Calculated properties

[HSE06 ΔSCF on r2SCAN+rVV10 geometries] hydroxylated wurtzite ZnO(0001) with a bridging OH density of 5.6 × 10¹⁴ cm⁻², surface Zn atom (bonded to 4 O; 1.3 Å below the adsorbate-free surface's top heavy atom; one of 3 alike) beside intact adsorbed SiH2I2, coverage 0.92 × 10¹⁴ cm⁻² (remark: its lab check passed, but had no case like this; the slab has an unscreened polarization field; the slab's own field lowers the top's lines by roughly 0.2 eV against the substrate's; its calibration, in a metal, may not carry over; at best metastable, as a reacted form is lower; a bond of the surface opens): EB(Zn 2p3/2) (adsorbate-free surface E_vac = 0, calibrated to one experimental line) = 1024.71 eV